{"compound": "MoW3Se5STe2", "space_group": "Pm, #6", "method": "PET-OMat-S+D3(BJ) (machine-learned potential)", "mixing energy relative to W3MoS6Te2 and W3MoSe6Te2 in the Pm structure [meV/atom]": 6.595}
{"compound": "MoW3Se3S3Te2", "space_group": "Pm, #6", "method": "GGA-PBE", "remark": "doubtful: it includes the strain energy of another functional's geometry", "mixing energy relative to W3MoS6Te2 and W3MoSe6Te2 in the Pm structure [meV/atom]": 19.31}